1. bixbyite indium oxide in Ia-3, cubic, substitutional Au on the In site, charge +1, spin 1/2, on the In site with 6 O at a mean 2.18 Å, about Ci symmetry, nucleus: In with 6 O at 2.13 to 2.23 Å, 3.87 Å from the atom with the most spin, mean of 2 alike: PBEsol on HSE06 geometries (remark: this charge is never the stable one; rough, as it's sensitive to the k-mesh; the isotropic part lacks core polarization) ¹¹⁵In isotropic hyperfine constant -0.08 MHz, axial component of the ¹¹⁵In hyperfine tensor, (A∥ − a_iso)/2 3.12 MHz
2. zinc-blende indium phosphide, substitutional Ge on the P site, charge 0, spin 1/2, about C1 symmetry, nucleus: In with 3 P at 2.56 to 2.58 Å and 1 Ge at 2.58 Å, 2.58 Å from the atom with the most spin: DFT-HSE06 (remark: sensitive to the k-mesh; the isotropic part lacks core polarization) ¹¹⁵In isotropic hyperfine constant -84.3 MHz, axial component of the ¹¹⁵In hyperfine tensor, (A∥ − a_iso)/2 3.21 MHz